At the DFT-HSE06 level, double perovskite La₂ZnIrO₆ shows an electronic contribution to the dielectric constant of 5.23, an optical index n of 2.29, a birefringence magnitude of 0.051, a sub-gap reflectivity R of 0.153 and an α_el of 17.6 Å³ per formula unit.